Calculated properties

NZr [Fm-3m, no. 225], copper interstitial migration by PBEsol on r2SCAN geometries (remark: not checked against measurements) → activation energy for migration in three dimensions 0.88 eV, transition-state solution energy of Cu, highest saddle, vs. elemental bulk Cu 8.06 eV, energy of the true interstitial relative to the lowest-energy configuration, in which it occupies a host site 0.00 eV, migration barrier for purely interstitial diffusion, without occupying a host lattice site 0.88 eV